formula; symmetry; case; method; electronic density of states near the Fermi level (within about 0.4 eV) [states/eV per atom]
La3Pd2Ge2; Immm; -; HSE06; 0.571
In3Ga2PSb4; No. 44; Sn(Sb) (site 1 of 4), 1 in every 12 substituted; PBEsol; 0.189
Hf4FeSi; No. 124; -; PBEsol; 1.080
ZrMoAl6; No. 123; neutral V(Mo), 32-atom supercell; PBEsol+U; 0.248